{"compound": "Ca2MnIr2", "space_group": "Immm, orthorhombic", "method": "r2SCAN", "V/N [Å^3/atom]": 20.7}
{"compound": "Pb(HF2)F3", "space_group": "C2/c, monoclinic", "method": "r²SCAN+rVV10", "V/N [Å^3/atom]": 12.4}